First-principles data

At the DFT (r2SCAN) level, Sr₂₁B₆N₂₀ (P2, monoclinic) shows a formation energy of -1.03 eV/atom.
At the DFT (r2SCAN) level, Na4CaMgPd4 (Cmmm) shows a formation energy of -0.28 eV/atom.
According to DFT (r2SCAN), Rb₂Mg₃Mo₆O₁₆ (P-3m1, trigonal) has a formation energy of -2.30 eV/atom.
At the optB88-vdW level, 3R-TaS2 (R3m) shows a formation energy of -1.14 eV/atom. As measured, TaS2 (hexagonal) has a formation enthalpy of -354 kJ/mol (298 K).